Crystal  Symmetry  System  Method  Remark  Enthalpy relative to the diamond structure [meV/atom]
Ge  C2/m  at 1.5 GPa  DFT (PBE)  doubtful: it includes the strain energy of another functional's geometry  287.3